Computed values

MgCoBr4 [C2/m]
functional: HSE06
calculated direct gap Eg^dir: 3.69 eV

Y2CuS4 [P21/m]
functional: r²SCAN
real relative permittivity (n² − k²) at 633 nm: 6.9
imaginary part of the dielectric function at 633 nm: 1.6

Ba2GaSi3 [Fmmm, orthorhombic]
functional: r²SCAN
Bader volume averaged over Ba sites: 28.2 Å^3
Bader volume averaged over Ga sites: 23.1 Å^3
Bader volume averaged over Si sites: 25.0 Å^3

AsAuSe [P2_1/c, monoclinic]
functional: r2SCAN+rVV10 shifted to the HSE06 gap
n(0): 3.92
optical dielectric constant: 15.3
n(589 nm): 4.83
Δn (long-wavelength limit): 1.124
birefringence at 589 nm: 2.980
photon energy hν at the 1 per micron onset of direct absorption: 1.27 eV

BaCo2Cs2O6 [C2/m, monoclinic]
functional: r2SCAN+U
nearest-neighbour Co–O distance: 1.67 Å
nearest-neighbour Ba–O distance: 2.65 Å
nearest-neighbour Cs–O distance: 3.16 Å

Fe3NaO5 [Pnnm, orthorhombic]
functional: r2SCAN+U
electron effective mass me* along the c direction: 1.2 m_e

HfMg5Pd6 [Immm, orthorhombic]
functional: r²SCAN
reflectance (λ = 450 nm): 52 %
reflectance (λ = 550 nm): 61 %
reflectance (λ = 633 nm): 64 %
reflectance (λ = 650 nm): 67 %

Ca8PtAg2 [Cm]
functional: r²SCAN
Bader volume averaged over Ca sites: 22.3 Å^3
Bader volume averaged over Pt sites: 59.9 Å^3
Bader volume averaged over Ag sites: 61.9 Å^3

Al11Hf4Si [Pmmm, orthorhombic]
functional: r²SCAN
modulus of rigidity: 85.3 GPa
Young's modulus: 205 GPa
lateral contraction ratio ν: 0.20
density: 6.47 g cm⁻³
bulk modulus: 115 GPa
universal elastic anisotropy index: 0.10

IrMnO6Rh [P-31c, trigonal]
functional: r2SCAN+U
nearest-neighbour Ir–O distance: 1.95 Å
nearest-neighbour Rh–O distance: 1.98 Å
nearest-neighbour Mn–O distance: 2.06 Å

Cu4Ga3PdY2 [P-4m2, tetragonal]
functional: r²SCAN
avg. Bader charge (Y): 1.76 e
avg. Bader charge (Pd): -0.77 e
avg. Bader charge (Cu): -0.50 e
avg. Bader charge (Ga): -0.25 e

CePtSn [Pnma, orthorhombic]
functional: r²SCAN
imaginary part of the dielectric constant due to interband transitions at 0.5 eV: 41
imaginary part of the dielectric constant due to interband transitions at 0.75 eV: 26
imaginary part of the dielectric constant due to interband transitions at 1 eV: 26
imaginary part of the dielectric constant due to interband transitions at 1.25 eV: 25
imaginary part of the dielectric constant due to interband transitions at 1.5 eV: 21
imaginary part of the dielectric constant due to interband transitions at 2 eV: 17

AlMgZr2 [P4/mmm, tetragonal]
functional: r²SCAN
Zr 4d PDOS per atom integrated over occupied states: 3.3
occupied Zr 4d band centre relative to EF: -1.48 eV
Al 3p PDOS per atom integrated over occupied states: 2.7
occupied Al 3p band centre relative to EF: -2.25 eV

RhIr3Al4 [I4/mmm]
functional: r²SCAN
g(EF): 0.27 per eV per atom

Cs3PuO4(OH)2·3H2O [C2/c]
functional: r2SCAN+U
size of the spin moment per plutonium atom with spin-orbit interaction included: 0.92 μB
spin contribution to the total magnetic moment with SOC: 0.96 μB per formula unit

AuBaGaSr [Amm2, orthorhombic]
functional: r²SCAN
Bader volume averaged over Ba sites: 32.1 Å^3
Bader volume averaged over Sr sites: 23.9 Å^3
Bader volume averaged over Au sites: 39.8 Å^3
Bader volume averaged over Ga sites: 34.3 Å^3

HfInZr [I4mm, tetragonal]
functional: r²SCAN
remark: metallic, and in good metals electrons carry most of the heat
electronic thermal conductivity LσT at 300 K (Wiedemann–Franz): 16 W/mK
K/G: 3.47
longitudinal acoustic velocity: 3.99 km s⁻¹
transverse acoustic velocity: 1.82 km s⁻¹
mean sound speed: 2.05 km s⁻¹
Debye temp.: 217 K
theoretical minimum κL: 0.54 W/mK

NbO9P3 [Cc, monoclinic]
functional: r²SCAN
elastic constant C11: 80.3 GPa
elastic constant C12: 36.3 GPa
elastic constant C13: 20.8 GPa
elastic constant C22: 101 GPa
elastic constant C23: 31.4 GPa
elastic constant C33: 58.5 GPa

AlBa4Ir2O10 [Cmc2_1, orthorhombic]
functional: HSE06
highest Ir on-site moment magnitude within atom-centered spheres: 0.57 μB
highest O on-site moment magnitude within atom-centered spheres: 0.13 μB

LaCoNiAs2 [P4/nmm]
functional: r²SCAN
volume per atom: 17 Å^3/atom

PaMo2O8 [Cm]
functional: r²SCAN
nearest-neighbour Mo–O distance: 1.70 Å
nearest-neighbour Pa–O distance: 2.05 Å

Ga6LaRh [P4/mmm, tetragonal]
functional: r²SCAN
avg. Bader charge (La): 1.45 e
avg. Bader charge (Rh): -1.05 e
avg. Bader charge (Ga): -0.07 e

CrIn2MnO6 [P1, triclinic]
functional: r2SCAN+U shifted to the HSE06 gap
photon energy hν at the 1 per micron onset of direct absorption: 2.85 eV
calculated absorption onset relative to the band gap: 0.28 eV
photon energy hν at the 10 per micron onset of direct absorption: 3.25 eV
optical absorption coefficient for vertical transitions at a wavelength of 589 nm: 0.00 per μm
ideal solar conversion efficiency of a 0.5 micron thick PV cell without phonon-assisted absorption: 5.9 %

CNa2O7PV [P2_1, monoclinic]
functional: r2SCAN+U
magnetic moment per atom: 0.2 μB/atom

O7V2Y2 [P-1, triclinic]
functional: r2SCAN+U
onset of opposite-spin states below the top of the valence band: 2.85 eV
energy separation between the spin-up and spin-down conduction band minima: 0.48 eV

Y2ZnGa2 [C2/m]
functional: r²SCAN
plasma frequency ωp: 2.79 eV
root mean square (RMS) electron velocity on the Fermi surface: 4.06 ×10⁵ m/s
ρ0 × λ: 27.5 ×10⁻¹⁶ Ω m²
lowest plasma frequency ωp: 2.55 eV
ħω_p (max): 3.03 eV
product of bulk resistivity and mean free path (ρ0λ) along the optimal axis: 22.8 ×10⁻¹⁶ Ω m²

Rb2ZnMnCl6 [Fm-3m]
functional: r2SCAN+U+rVV10 shifted to the HSE06 gap
n(0): 1.79
optical dielectric constant: 3.20
n(589 nm): 1.82
reciprocal dispersive power: 35
photon energy hν at the 1 per micron onset of direct absorption: 4.74 eV
calculated absorption onset relative to the band gap: 1.28 eV

FeMgO10Si4 [P4/ncc, tetragonal]
functional: r2SCAN+U shifted to the HSE06 gap
n(0): 1.62
optical dielectric constant: 2.61
n(589 nm): 1.63
Δn (long-wavelength limit): 0.011
birefringence at 589 nm: 0.012
reciprocal dispersive power: 61

CGaTi6 [R-3, rhombohedral]
functional: r²SCAN
C 2p PDOS per atom integrated over occupied states: 3.4
occupied C 2p band centre relative to EF: -3.76 eV

AgGa2Zr [P4/mmm, tetragonal]
functional: r²SCAN
elastic constant C11: 167 GPa
elastic constant C12: 89.3 GPa
elastic constant C13: 82.0 GPa
elastic constant C33: 179 GPa
elastic constant C44: 65.3 GPa
elastic constant C66: 68.0 GPa

Cs2Cu2HfSe4 [C222]
functional: r2SCAN+rVV10
calculated VBM–CBM gap: 2.0 eV

AsLaORh [P4/nmm, tetragonal]
functional: r²SCAN
magnetic moment per atom: 0.1 μB/atom